hydrogen-passivated (2×1) reconstruction of the silicon (001) surface, outside the reaction site, reaction Cl* + H* → HCl(g) (recombinative desorption) at the two atoms of one dimer (Si-Cl and Ge-H), 2.36 nm² cell by r²SCAN+rVV10 => ZPE(separated products) − ZPE(initial state) -0.07 eV
amorphous Ga-Zn-O with Ga:Zn = 5:1, nearest metal to an H on metal at an O vacancy holding one H (charge +1) by r²SCAN ΔSCF (remark: not checked against measurements; a learned potential made the glass; without the cell's charged background, about 0.2 eV higher per unit of positive charge; some sites include a lasting rearrangement of the glass) => Ga 2p BE shift vs. the defect-free film's Ga mean (average of 6 Ga sites) 0.09 eV, minimum Ga 2p core-level binding-energy shift over 6 Ga sites (relative to the Ga mean in the defect-free film) -0.13 eV, Ga 2p core-level binding energy shift relative to the Ga average in the defect-free film (maximum over 6 sites where the atom is Ga) 0.29 eV
CH2CHCHCH2 adsorbed on Ru(10-15) by rev-vdW-DF2 => ΔZPVE on adsorption 0.01 eV, net adsorbate charge (Bader partitioning of the electron density) -0.36 e, Δφ on adsorption at 1.35 nm² per adsorbate -0.37 eV, highest harmonic vibrational frequency of the adsorbate 3069 cm^-1
the gas-phase silylation AlH(CH3)2 + SiHCl3 → AlH(SiCl3)(CH3) + CH4 by transition-state theory with Eckart tunneling on ωB97M-V//ωB97X-D3(BJ) (remark: not checked against measurements) => log10 of the per-collision reaction probability at 100 °C in the high-pressure limit -22.4, log10 of the per-collision reaction probability at 200 °C in the high-pressure limit -18.9, log10 of the per-collision reaction probability at 300 °C in the high-pressure limit -16.5, log10 of the per-collision reaction probability at 400 °C in the high-pressure limit -14.8
an isolated pair of neutral As and Y atoms, lowest electronic state found, relative to the separate atoms by scalar-relativistic Hartree-Fock (remark: not checked against measurements) => energy relative to the separated atoms at R = 2.2 Å 0.137 eV
single layer of NbOI₂-type NbOCl₂, at -2% strain along the halogen-bridged axis with the other axis held, in a form with the cell's two metals shifted opposite ways, on the polar form's lattice by DFT (PBEsol) (remark: not checked against measurements) => E − E_polar 11.49 meV per 8-atom cell
w-ZnO:Cd with Cd at 8.33% of cation sites, stress-free, one quasi-random Zn44Cd4O48 cell, single domain by r2SCAN meta-GGA (remark: not checked against measurements) => piezoelectric coefficient e33 1.30 C/m², piezoelectric coefficient e31 -0.64 C/m², piezoelectric coefficient e15 -0.50 C/m², e31,f -1.34 C/m²
ZrO₂:(In,Ta) in the polar Pca2₁ phase, on 3.12% and 3.12% of cation sites respectively, stress-free, one quasi-random Zr30InTaO64 cell, single domain, axis 1 the long one and 3 along the polarization as counted from fluorite by HSE06 hybrid DFT (remark: not checked against measurements) => piezoelectric coefficient e33 -1.46 C/m², piezoelectric coefficient e31 -2.27 C/m², piezoelectric coefficient e32 -1.82 C/m², piezoelectric coefficient e15 -0.35 C/m², piezoelectric coefficient e24 0.63 C/m²